PBEsol+DMFT gives CuAl2-type Zr₂Ni a largest lasting moment of a d shell in the paramagnet of 0.047 μB, a largest instantaneous moment of a d shell of 1.039 μB and a mass enhancement of the quasiparticles of 1.049.
PBEsol+DMFT predicts that 3R-NbSe2 (space group R3m) has a largest lasting moment of a d shell in the paramagnet of 0.277 μB, a largest instantaneous moment of a d shell of 1.712 μB and a mass enhancement of the quasiparticles of 1.195.